We ran r2SCAN on orthorhombic Zn2CaO3 (010) (Cmc2_1, orthorhombic) and found that its surface energy is 0.99 J/m².

When the (100) surface of ZrTi3N4 (Pm-3m) is calculated with r2SCAN, the surface energy is 1.45 J/m².

We ran r2SCAN on the (102) surface of SrIr2GaSi (P4/nmm) and found that its surface energy is 1.38 J/m².

We ran r2SCAN on the (111) surface of BaB6 (Pm-3m) and found that its surface energy is 1.95 J/m².

When the (22-1) surface of Ag3Se4Cl (C2) is calculated with r2SCAN, the surface energy is 0.22 J/m².

We ran r2SCAN on orthorhombic dihafnium nitride (210) (Pnnm, orthorhombic) and found that its surface energy is 2.40 J/m².

When monoclinic NdBr2Cl (10-1) (Pm, monoclinic) is calculated with r2SCAN+rVV10, the surface energy is 0.24 J/m².

We ran r2SCAN on the (11-23) surface of KCuTe (P63/mmc) and found that its surface energy is 0.37 J/m².

When triclinic Nb2Sr6O11 (1-21) (P1, triclinic) is calculated with r2SCAN, the surface energy is 1.00 J/m².

We ran r2SCAN on the (011) surface of Ge7Si25 (P1) (remark: may be polar) and found that its surface energy is 1.52 J/m².

When orthorhombic Ti5CaSr2Ba2O15 (120) (Amm2, orthorhombic) is calculated with r2SCAN, the surface energy is 1.25 J/m².

We ran r2SCAN+rVV10 on monoclinic AgCsTe3 (010) (C2/c, monoclinic) and found that its surface energy is 0.22 J/m².

When rhombohedral SnSb2Te4 (0001) (R-3m, rhombohedral) is calculated with r2SCAN+rVV10, the surface energy is 0.16 J/m².

When hexagonal Zn5La (11-20) (P6/mmm, hexagonal) is calculated with r2SCAN, the surface energy is 1.18 J/m².

When monoclinic MoY2O6 (110) is calculated with r2SCAN, the surface energy is 0.90 J/m².

We ran r2SCAN on the (101) surface of Ni3Pt2B2 (C2/m) (no spin) and found that its surface energy is 1.90 J/m².

We ran r2SCAN on monoclinic Be2CaSe3 (22-1) (Cc, monoclinic) and found that its surface energy is 0.44 J/m².

When tetragonal ZnCo2Si (102) (P4/mmm, tetragonal) (non-spin-polarized) is calculated with PBEsol, the surface energy is 2.05 J/m².

We ran r2SCAN on monoclinic Ca3Li4Si2N6 (001) (C2/m, monoclinic) (remark: may be polar) and found that its surface energy is 1.43 J/m².

When tetragonal Pt2Pd3 (105) (I4/mmm, tetragonal) is calculated with PBEsol, the surface energy is 1.78 J/m².

We ran r2SCAN on hcp dysprosium (0001) (P6_3/mmc, hexagonal) and found that its surface energy is 1.01 J/m².

When tetragonal Sn2AlZr5 (100) (I4/mcm, tetragonal) is calculated with r2SCAN, the surface energy is 1.63 J/m².

When tetragonal Bi2In5Te (213) (I4/mcm, tetragonal) is calculated with r2SCAN+rVV10, the surface energy is 0.46 J/m².

We ran r2SCAN on cubic BiAl8As7 (311) (F-43m, cubic) and found that its surface energy is 0.98 J/m².

We ran r2SCAN+rVV10 on monoclinic ZnHg2Te3 (101) (Cc, monoclinic) and found that its surface energy is 0.31 J/m².

When the (10-14) surface of Sc2Rh3In (P-3m1) is calculated with r2SCAN, the surface energy is 1.69 J/m².

When orthorhombic Pd2Y3Si3 (130) (Cmcm, orthorhombic) is calculated with r2SCAN, the surface energy is 1.37 J/m².

We ran r2SCAN on monoclinic GaSiO3 (100) (C2/c, monoclinic) and found that its surface energy is 0.90 J/m².

We ran r2SCAN on the (221) surface of Si2ON2 (Cmc21) (remark: may be polar) and found that its surface energy is 2.62 J/m².

We ran r2SCAN+rVV10 on the (100) surface of MgB4 (Pnma) and found that its surface energy is 2.11 J/m².

When tetragonal Sn2GaPtBa (110) (I4mm, tetragonal) is calculated with r2SCAN, the surface energy is 0.86 J/m².

We ran PBEsol on monoclinic SnZr3O8 (101) (P2, monoclinic) and found that its surface energy is 1.89 J/m².